Simulation summary

At the DFT-HSE06 level, a near-interface Ga vacancy, Al2O3 on (110) In0.5Ga0.5As (9.1 Å into the In0.5Ga0.5As from interface 2, the lower (110) face of In0.5Ga0.5As against Al2O3, at a site bonded to 4 As) (remark: one site in one model; a metastable level; the defect moves or rebonds away from this site; this method missed its lab check) shows a vertical trap level above E_V of In0.5Ga0.5As, charge state +3 → +2 of 0.58 eV, an E_relax after vertical transition (+3 → +2) of 0.47 eV, a vertical trap level above E_V of In0.5Ga0.5As, charge state +2 → +3 of -0.46 eV, an E_relax after vertical transition (+2 → +3) of 0.57 eV and a configuration-coordinate difference ΔQ between the +3 and +2 charge states of 9.0 amu^½ Å.
According to DFT-HSE06, an In vacancy near the interface of pseudomorphic In0.5Ga0.5As on InP(001) (6.7 Å into the InP from interface 1, at a site bonded to 4 P) (remark: one site in one model; a metastable level; the defect moves or rebonds away from this site; not converged with the cell's size; this method missed its lab check; includes rebonding) has a vertical trap level above E_V of In0.5Ga0.5As, charge state -2 → -1 of -0.05 eV, an E_relax after vertical transition (-2 → -1) of 0.40 eV and a configuration-coordinate difference ΔQ between the -1 and -2 charge states of 23.8 amu^½ Å.